Calculated properties

r2SCAN + T-matrix and Boltzmann transport run on wurtzite AlN (space group P63mc), C-for-N substitution (C_N), charge q = 0, spin moment 1 μ_B, orientationally averaged (remark: this method missed its lab check; leaves out scattering by the defect's spin or reorientation) finished: 300 K lattice thermal conductivity at a defect density of 1E17 cm-3 = 342 W/(m·K), k_L (300 K, defect conc. 1e18 cm⁻³) = 325 W/(m·K), lattice thermal conductivity (LTC) with 1 × 10^19 defects/cm^3 at T = 300 K = 252 W/(m·K), lattice thermal conductivity at 300 K for a defect concentration of 1 × 10²⁰ cm⁻³ = 127 W/(m·K), lattice thermal conductivity (LTC) with 1 × 10^21 defects/cm^3 at T = 300 K = 36.4 W/(m·K)
RPBE//r2SCAN+rVV10 run on otherwise clean Si(001)-2x1, the first atom's dimer partner being one As atom, reaction H* + H* → H2(g) (recombinative desorption) at neighbouring atoms of two dimers in one row (Si-H and Si-H), cell cross-section 2.36 nm² parallel to the surface (remark: r2SCAN+rVV10 missed its lab check on barriers; a bare dimer is flat rather than buckled in some state) finished: E_a = 2.05 eV, backward barrier from the adsorbed products = 0.09 eV
r2SCAN on HSE06 geometries run on α-Al2O3 (space group R-3c), In on Al's site, charge -1, spin 1/2, about C3 symmetry, nucleus: O with 3 Al at 1.80 to 1.90 Å and 1 In at 2.10 Å, 2.1 Å from the atom with the most spin, mean of 3 alike (remark: this charge is never the stable one) finished: net unpaired spin inside the atomic Voronoi polyhedron = 0.107 electrons
ωB97M-V//ωB97X-D3(BJ) run on the gas-phase dissociative ionization e⁻ + GeMe3(CF3) → GeMe2(CF3)⁺ + CH3 + 2 e⁻ (remark: not checked against measurements) finished: thermochemical threshold at 0 K = 10.70 eV
B2GP-PLYP-D3(BJ)//ωB97X-D3(BJ) run on gaseous W(CO)2(N2)⁺, quartet, cation of: dicarbonyl(dinitrogen)tungsten finished: electronic energy difference E(doublet) − E(quartet) = 0.03 eV
PBEsol on rescaled r2SCAN geometries run on cubic RuAl (space group Pm-3m), free-standing [100] NW (diameter 1.84 nm), 60-atom Al30Ru30 repeat unit (remark: not checked against measurements) finished: per-atom excess energy E_exc vs. bulk (0 K) = 0.497 eV atom⁻¹, surface excess energy based on nominal area at 0 K = 2.78 J/m²
r²SCAN run on amorphous oxide of Ga and Zn in the atomic ratio 1:2, O atom (bonded to 2 Ga and 2 Zn; 3.10 Å from the defect) at an O vacancy (charge 0; the missing O was bonded to 2 Ga and 1 Zn; nearest metals Ga at 1.5 Å, Ga at 1.6 Å, Zn at 2.0 Å, Zn at 2.7 Å and Zn at 3.6 Å) (remark: not checked against measurements; a learned potential made the glass; with the core hole its sign may differ) finished: initial-state O 1s core-level binding energy shift relative to the O average in the defect-free film = 0.02 eV, O 1s binding energy shift in the initial-state approximation, relative to the same atom without the defect = -0.18 eV
HSE06 on r2SCAN geometries run on glassy InGaZnO4, O atom (neighbours Ga at 1.79 Å (which has 3 O), In at 2.08 Å (5 O), In at 2.21 Å (6 O); 2.58 Å from the defect) at an O vacancy (charge +1; the missing O was bonded to 1 In, 1 Ga and 1 Zn; nearest metals Ga at 1.8 Å, In at 2.1 Å, Zn at 2.7 Å, Zn at 3.0 Å and Ga at 3.4 Å) (remark: not checked against measurements; a learned potential made the glass; this form is never the stable one in HSE06) finished: isotropic ¹⁷O hyperfine constant a_iso = -61.0 MHz, smallest-magnitude principal component of the oxygen-17 hyperfine interaction = -46.0 MHz, intermediate-magnitude ¹⁷O A-tensor principal component = -47.0 MHz, largest-magnitude ¹⁷O A-tensor principal component = -92.0 MHz
r2SCAN+rVV10 run on single Hf atom on freestanding pristine monolayer SnS2 in the 1T phase, saddle-point geometry for through-sheet diffusion finished: distance of the atom from the monolayer mid-plane = 0.61 Å, net atomic charge of Hf from Bader analysis = 1.98 e, Hf magnetic moment (Hirshfeld) = 0.00 μB, M_tot = 0 μB, shortest Hf-S distance = 2.40 Å, shortest Hf-Sn distance = 2.76 Å
HSE06 (partly with r2SCAN force constants) + T-matrix and Boltzmann transport run on zinc-blende GaAs (space group F-43m), Br on As's site, charge +2, no free-carrier scattering, 1e20 defects/cm³ (remark: the same calculation in r2SCAN missed its lab check on dopants that give free carriers; the defect's scattering is probably a little low) finished: average inverse relaxation time for phonon-defect scattering at 0.5 THz = 0.055 ns⁻¹, average inverse relaxation time for phonon-defect scattering at 1 THz = 1.1 ns⁻¹, average inverse relaxation time for phonon-defect scattering at 1.5 THz = 9.7 ns⁻¹, average inverse relaxation time for phonon-defect scattering at 2 THz = 44 ns⁻¹, average inverse relaxation time for phonon-defect scattering at 3 THz = 55 ns⁻¹, average inverse relaxation time for phonon-defect scattering at 4 THz = 97 ns⁻¹
RPBE//r2SCAN+rVV10 run on m-HfO2(-111) chlorinated to 9.2 Cl per nm², reaction Hf(NMe3)* + 4 Cl* → Hf vacancy + HfCl4(NMe3)(g) at a top Hf atom (originally bonded to 4 O and 3 Cl), simulation cell with a 1.31 nm² cross-section parallel to the surface (remark: not checked against measurements; includes the strain of a crowded layer; may include a rearrangement of the surface) finished: desorption energy of the etching product = -0.16 eV
HSE06 on r2SCAN+rVV10 geometries run on tetragonal (P42/nmc) ZrO2 with Y on 6.25% of the cation sites and compensating vacancies on 1.56% of the O sites, clamped to the polar phase's (111) plane at -3% biaxial strain, in its own lowest orientation, one quasi-random Zr30Y2O63 cell (remark: the same calculation in r2SCAN+rVV10 missed its lab check; the tetragonal cell is distorted, and is tetragonal only on average) finished: ΔE relative to the polar Pca2_1 film = -39.8 meV per formula unit
ωB97M-V//ωB97X-D3(BJ) run on gaseous HCS⁻, anion of: thioformyl radical finished: ground-state multiplicity = 1
harmonic transition-state theory on r2SCAN+rVV10//rev-vdW-DF2 run on the reaction Ru(Me-amd)2(CO)2* → Ru(Me-amd)2(CO)* + CO* on Ru/Si-terminated CsCl-type RuSi(110), Me-amd: N,N'-dimethylacetamidinate (remark: the same calculation in rev-vdW-DF2 missed its lab check on barriers; no saddle, as the path falls straight to the products) finished: log10(k_1/s⁻¹), forward step, T = 200 °C = 10.6, log10(k_1/s⁻¹), forward step, T = 300 °C = 10.4, log10(k_1/s⁻¹), forward step, T = 400 °C = 10.4, log10 of the site-normalized backward rate constant in s⁻¹ at unit coverages, 300 °C = -11.0, log10 of the reaction probability per incident gas molecule at 300 °C = -0.1
r2SCAN-D4//ωB97X-D3(BJ) run on gas-phase dissociative ionization e⁻ + AlMe(SiMe3) → AlMe + SiMe3⁺ + 2 e⁻ (remark: not checked against measurements) finished: thermochemical threshold at 0 K = 7.85 eV
DD-r2SCAN run on β-Si3N4, interstitial Si (Si_i), net magnetization 0 μB (q = 0), 1 μB (q = -1) (remark: the spin is unsure) finished: charge-state transition level (0/-) referenced to the VBM = 4.58 eV, charge-state transition level (0/-) under the CBM = 2.37 eV
HSE run on 4H-SiC (space group P63mc), H interstitial neighboring a Mg-for-Si substitution (H_i–Mg_Si), 4H polytype, charge 0, spin 1/2, on the quasi-cubic site of Si, about C1 symmetry, nucleus: Si with 4 C at 1.85 to 1.89 Å, 1.85 Å from the atom with the most spin, the higher in isotropic coupling's size of 2 such (remark: the isotropic part lacks core polarization) finished: weakest principal silicon-29 hyperfine coupling = 28.5 MHz, intermediate-magnitude principal value of the ²⁹Si hyperfine tensor = 31.9 MHz, largest-magnitude principal component of A(²⁹Si) = 33.2 MHz
r2SCAN+rVV10 run on amorphous SiO2 with 4.1 OH per nm², etch step (*O)2SiF2 + HF(g) → (*O)SiF3 + *OH (HF breaking the Si-O back bond), at a site where one Si atom starts bonded to F at 1.58, F at 1.58, O at 1.59, O at 1.61 Å, 1.45 nm² cell (remark: one patch of a glass that a learned potential made; one site of one small amorphous model; the surface is metastable, as it has a lower form) finished: atomic charge of the reacting O atom at the transition state from Bader analysis = -1.59 e, atomic charge of the reacting Si atom at the transition state from Bader analysis = 3.37 e, atomic charge of the reacting F atom at the transition state from Bader analysis = -0.80 e, atomic charge of the reacting H atom at the transition state from Bader analysis = 0.69 e
harmonic transition-state theory on r2SCAN+rVV10//rev-vdW-DF2 run on the reaction Rh(MeCp)(chd)* + O* → Rh(chd)* + cyclo[C(CH3)(O)CHCHCHCH]* on Rh(211), chd: 1,3-cyclohexadiene (remark: the same calculation in rev-vdW-DF2 missed its lab check on barriers; the barrier may be too low, as DFT didn't follow the whole path; only an estimate, as no saddle converged; the slab's lower magnetic state isn't used) finished: log10 of the site-normalized forward rate constant in s⁻¹ at unit coverages, 200 °C = -0.3, log10 of the site-normalized forward rate constant in s⁻¹ at unit coverages, 300 °C = 2.0, log10 of the site-normalized forward rate constant in s⁻¹ at unit coverages, 400 °C = 3.6, log10 of the site-normalized backward rate constant in s⁻¹ at unit coverages, 300 °C = -7.2
LDA run on anatase TiO2 supercell of 8 formula units containing 1 substitutional Be (Ti site) and 1 interstitial Be, space group P1, fully optimized lattice, most stable atomic arrangement found, axes referred to ideal anatase with a ≤ b (remark: the same calculation in PBEsol on the r2SCAN+rVV10 structure missed its lab check) finished: optical dielectric constant ε_opt (E ∥ a) = 6.20, ε_∞ (E ∥ b) = 6.45, ε_∞ along c = 5.57
HSE06 on r2SCAN geometries run on 3C-SiC (F-43m) with B on 3.12% of the Si sites (1.5×10²¹ cm⁻³), periodic array of neutral dopants, at the undoped r2SCAN lattice, no spin-orbit coupling (remark: this method missed its lab check) finished: computed change in E_g on adding as many holes to the undoped host in jellium = -0.004 eV, hole optical mass in the jellium-doped pure host at equal carrier density = 0.679 m_0, unscreened free-carrier plasma energy of the dopant-free host under p-type jellium doping to the same carrier concentration = 1.75 eV
rev-vdW-DF2 with HSE06 band edges run on HfSiO4 (space group I41/amd), interstitial Mg, with the pure elements as reservoirs (remark: a lower state may be missing; not checked against measurements) finished: defect formation energy E^f for a mid-gap Fermi level = 0.73 eV, favored charge state for the Fermi level at the gap center = 2 e
transition-state theory on r2SCAN+rVV10 with PBEsol's prefactor run on a single Cu adatom on one layer of pseudomorphic Co on Ru(0001) (remark: not checked against measurements; a lower site may have been missed; the added element's arrangement is assumed; the prefactor is assumed, and may be tenfold off) finished: site-exchange rate per path with a top-layer atom, 25 °C = 4200 s⁻¹, site-exchange rate per path with a top-layer atom, 100 °C = 240000 s⁻¹, site-exchange rate per path with a top-layer atom, 250 °C = 2.4e+07 s⁻¹, site-exchange rate per path with a top-layer atom, 400 °C = 3.1e+08 s⁻¹
r2SCAN+rVV10//rev-vdW-DF2 run on SiC on the Co/Si-terminated (100) surface of CoSi (remark: the same calculation in rev-vdW-DF2 missed its lab check; the slab's lower magnetic state isn't used) finished: ΔE_form with CH4, SiH4 and H2 gases as the energy reference = 1.78 eV